First-principles data

Within r²SCAN+rVV10, MgInAlSe4 in I-4 (temp. 300 K) is found to have a lattice thermal conductivity of 5.6 W/(m K), an isotopically pure lattice thermal conductivity of 5.7 W/(m K), a lattice thermal conductivity in 100 nm grains of 2.9 W/(m K), a lattice thermal diffusivity of 3.9 mm²/s, an isochoric heat capacity of 1.42 MJ/(m³ K) and a heat capacity weighted anharmonic linewidth percent of frequency of 1.0.
Within r2SCAN meta-GGA, SrF2 in P-62m (temp. 300 K) is found to have a lattice thermal conductivity (a) of 1.8 W/(m K), a lattice thermal conductivity (b) of 1.8 W/(m K) and a lattice thermal conductivity (c) of 2.2 W/(m K). As measured, SrF2 (cubic, Fm-3m) has a thermal conductivity of 8.3 W/(m K) (single crystal, 300 K).
Within r2SCAN meta-GGA, ScAlWO6 in P-31c (at 300 K) is found to have a lattice thermal conductivity of 6.4 W/(m K), an isotopically pure lattice thermal conductivity of 6.4 W/(m K), a lattice thermal conductivity in 100 nm grains of 4.4 W/(m K), a lattice thermal diffusivity of 2.3 mm²/s, an isochoric heat capacity of 2.76 MJ/(m³ K) and a heat capacity weighted anharmonic linewidth percent of frequency of 2.2.
X2-Er2SiO5 (temp. 600 K) was studied in r2SCAN meta-GGA, where its lattice thermal conductivity equals 2.1 W/(m K), its isotopically pure lattice thermal conductivity equals 2.1 W/(m K), its lattice thermal conductivity in 100 nm grains equals 1.7 W/(m K), its lattice thermal diffusivity equals 0.72 mm²/s, its isochoric heat capacity equals 2.88 MJ/(m³ K) and its heat capacity weighted anharmonic linewidth percent of frequency equals 3.9.
Within r2SCAN meta-GGA, RuO2 in P42/mnm (at 600 K) is found to have a lattice thermal conductivity of 24 W/(m K), an isotopically pure lattice thermal conductivity of 25 W/(m K), a lattice thermal conductivity in 100 nm grains of 15 W/(m K), a lattice thermal diffusivity of 6.8 mm²/s, an isochoric heat capacity of 3.61 MJ/(m³ K) and a heat capacity weighted anharmonic linewidth percent of frequency of 1.2.
Ag2Sc2GeO6 in C2/m (temp. 600 K) was studied in r2SCAN meta-GGA, where its lattice thermal conductivity equals 5.3 W/(m K), its isotopically pure lattice thermal conductivity equals 5.3 W/(m K), its lattice thermal conductivity in 100 nm grains equals 4.0 W/(m K), its lattice thermal diffusivity equals 1.9 mm²/s, its isochoric heat capacity equals 2.76 MJ/(m³ K) and its heat capacity weighted anharmonic linewidth percent of frequency equals 7.0.
CdBeSe2 in Cm (temp. 600 K) was studied in r2SCAN meta-GGA, where its lattice thermal conductivity (a) equals 2.5 W/(m K), its lattice thermal conductivity (b) equals 3.5 W/(m K) and its lattice thermal conductivity (c) equals 2.9 W/(m K).
AgPd2S3 in P-3m1 (at 300 K) was studied in r2SCAN meta-GGA, where its lattice thermal conductivity equals 1.7 W/(m K), its isotopically pure lattice thermal conductivity equals 1.7 W/(m K), its lattice thermal conductivity in 100 nm grains equals 1.4 W/(m K), its lattice thermal diffusivity equals 0.83 mm²/s, its isochoric heat capacity equals 2.05 MJ/(m³ K) and its heat capacity weighted anharmonic linewidth percent of frequency equals 2.2.
Within r²SCAN+U, Ba3Ta2VO9 in P-3m1 (temp. 600 K) is found to have a lattice thermal conductivity of 3.7 W/(m K), an isotopically pure lattice thermal conductivity of 3.7 W/(m K), a lattice thermal conductivity in 100 nm grains of 2.9 W/(m K), a lattice thermal diffusivity of 1.3 mm²/s, an isochoric heat capacity of 2.84 MJ/(m³ K) and a heat capacity weighted anharmonic linewidth percent of frequency of 3.1.
Within r²SCAN+U, spinel ZnFe2O4 in Fd-3m (temp. 600 K) is found to have a lattice thermal conductivity of 8.7 W/(m K), an isotopically pure lattice thermal conductivity of 8.8 W/(m K), a lattice thermal conductivity in 100 nm grains of 5.1 W/(m K), a lattice thermal diffusivity of 2.4 mm²/s, an isochoric heat capacity of 3.59 MJ/(m³ K) and a heat capacity weighted anharmonic linewidth percent of frequency of 4.3.
Within r2SCAN meta-GGA, K2LiCoH6 in P-3m1 (at 300 K) is found to have a lattice thermal conductivity (a) of 5.3 W/(m K), a lattice thermal conductivity (b) of 5.3 W/(m K) and a lattice thermal conductivity (c) of 12 W/(m K).
HoOCl in P4/nmm (temp. 300 K) was studied in r2SCAN meta-GGA, where its lattice thermal conductivity equals 5.2 W/(m K), its isotopically pure lattice thermal conductivity equals 5.2 W/(m K), its lattice thermal conductivity in 100 nm grains equals 4.3 W/(m K), its lattice thermal diffusivity equals 2.4 mm²/s, its isochoric heat capacity equals 2.15 MJ/(m³ K) and its heat capacity weighted anharmonic linewidth percent of frequency equals 2.4.
Rh3VS4 in P-43m (temp. 600 K) was studied in r2SCAN meta-GGA (remark: metallic, and in good metals electrons carry most of the heat; the lattice part leaves out scattering by electrons, so may be too high), where its lattice thermal conductivity equals 1.2 W/(m K), its isotopically pure lattice thermal conductivity equals 1.2 W/(m K), its lattice thermal conductivity in 100 nm grains equals 0.98 W/(m K), its lattice thermal diffusivity equals 0.59 mm²/s, its isochoric heat capacity equals 1.97 MJ/(m³ K) and its heat capacity weighted anharmonic linewidth percent of frequency equals 5.9.
Within r2SCAN meta-GGA, SrSi2O5 in Cmce (temp. 300 K) is found to have a lattice thermal conductivity of 6.1 W/(m K), an isotopically pure lattice thermal conductivity of 6.1 W/(m K), a lattice thermal conductivity in 100 nm grains of 4.4 W/(m K), a lattice thermal diffusivity of 2.3 mm²/s, an isochoric heat capacity of 2.62 MJ/(m³ K) and a heat capacity weighted anharmonic linewidth percent of frequency of 1.6.
Within r²SCAN+U, SnNbMoO6 in P4_2nm (temp. 300 K) is found to have a lattice thermal conductivity of 20 W/(m K), an isotopically pure lattice thermal conductivity of 20 W/(m K), a lattice thermal conductivity in 100 nm grains of 11 W/(m K), a lattice thermal diffusivity of 7.6 mm²/s, an isochoric heat capacity of 2.59 MJ/(m³ K) and a heat capacity weighted anharmonic linewidth percent of frequency of 1.2.
Within r²SCAN+U, LiSrFeF6 in P21/c (at 300 K) is found to have a lattice thermal conductivity of 1.5 W/(m K), an isotopically pure lattice thermal conductivity of 1.5 W/(m K), a lattice thermal conductivity in 100 nm grains of 1.3 W/(m K), a lattice thermal diffusivity of 0.56 mm²/s, an isochoric heat capacity of 2.69 MJ/(m³ K) and a heat capacity weighted anharmonic linewidth percent of frequency of 6.8.